Computed values

formula & symmetry & case & functional & remark & result \\
\hline
Ca$_3$Cd$_7$(OH)$_{10}$Cl$_{10}$(001) surface & P2$_1$/m, No. 11 & - & HSE06, as a correction to r2SCAN+rVV10 & - & HSE06-calculated ionization energy (IE) 7.44 eV; hybrid-functional (HSE06) electron affinity at the most stable facet 2.61 eV \\
Hf2TiGeO8 & I-4 & (001) surface, against: Si & HSE06, as a correction to r2SCAN+rVV10 & - & HSE06-calculated ionization energy (IE) 8.75 eV; electron affinity χ calculated with HSE06 3.74 eV \\
lanthanum rhodate(201) surface & Pnma, No. 62 & - & HSE06, as a correction to r2SCAN+rVV10 & about 0.4 eV less on a face of like energy & HSE06-calculated ionization energy (IE) 4.68 eV; electron affinity χ calculated with HSE06 2.53 eV \\
BaCdSiSe$_4$(110) surface & Ama2, No. 40 & against: water & HSE06, as a correction to r2SCAN+rVV10 & - & HSE06-calculated ionization energy (IE) 6.23 eV; electron affinity χ calculated with HSE06 3.18 eV \\